Computed values

With PBEsol on rescaled r2SCAN geometries, we obtain for Cl migration by the interstitial mechanism in Mo2C (space group Pbcn) (remark: not checked against measurements; the lowest interstitial has a host atom off its site, which may take a high barrier to reach; in the undisturbed crystal it would dissolve less, bind to vacancies more strongly and perhaps move faster; the small cell strains the saddle, raising its energy; reaching this path from the most stable site may cost more) a migration barrier for diffusion within the (010) plane (without zero-point energy) of 2.37 eV and a migration barrier for diffusion within the (010) plane (with zero-point energy from r2SCAN) of 2.36 eV. Calculations on interstitial nitrogen (N_{i}) diffusion in titanium disilicide (TiSi2) (space group Cmcm) with PBEsol on rescaled r2SCAN geometries (remark: not checked against measurements; an unconverged hop may be higher) yield a migration barrier for diffusion within the (010) plane (without zero-point energy) of 1.10 eV and a migration barrier for diffusion within the (010) plane (with zero-point energy from r2SCAN) of 1.07 eV.